{"compound": "BaCa₂Cl₆ (barium calcium chloride)", "space_group": "No. 162", "method": "r2SCAN", "density [g/cm³]": 2.50, "energy above competing phases [meV/atom]": 27, "cohesive energy [eV/atom]": 4.34}
{"compound": "TiNi2Pd", "space_group": "P4/mmm", "method": "r2SCAN", "density [g/cm³]": 8.98, "energy above competing phases [meV/atom]": 55, "cohesive energy [eV/atom]": 5.00, "states at Fermi level [per eV per atom]": 0.23}